{"compound": "trigonal Rh₄S₃OCl₄", "space_group": "P3m1", "method": "DFT-LDA", "hole mass (harmonic mean over directions) [m_e]": 1.604}
{"compound": "rhombohedral CsZnCdBO₃Cl₂", "space_group": "R3", "method": "GGA-PBEsol", "hole mass (harmonic mean over directions) [m_e]": 2.347, "shear modulus (Hill average) [GPa]": 10.57, "Young's modulus (Hill average) [GPa]": 28.37, "highest zone-centre vibration of the computed cell [cm⁻¹]": 1231, "energy of mixing from CsZn2BO3Cl2 and CsCd2BO3Cl2 in the R32 structure [meV/atom]": -1.233, "Poisson's ratio (Hill average)": 0.342}